Computed values

With HISS, we obtain for Rh2Pt4In5Sn3 (Pm, No. 6) a theoretical VBM–CBM gap of 0.00 eV. Calculations on a 2D slab of Nb3TeI7 (P3m1, No. 156) (thickness of 3 layers) with rVV10 (remark: doubtful) yield an ionisation energy of 4.33 eV. With r2SCAN meta-GGA, we obtain for the Pd5Ni7(100) surface (C2/m, No. 12) (film 17.5 angstroms in thickness) a theoretical VBM–CBM gap of 0.00 eV. Calculations on the (10-11) surface of YMn6Ge6 (P6/mmm) (11.6 Å film) with SevenNet-l3i5 (machine-learned potential) yield a surface energy per unit area of 1.29 J m-2.